First-principles data

trigonal SnMoS3Se in #156 by LAK -> calculated band gap 0.30 eV
Rh2NiAgAl12 in I4/mmm, at 8 GPa by GGA-PBEsol -> calculated band gap 0.00 eV
beta-magnesium hydride in #205 by PBE0+D3(BJ) -> calculated band gap 4.40 eV
rhombohedral NiCuAl2 in #160 by GGA-PBE -> calculated band gap 0.00 eV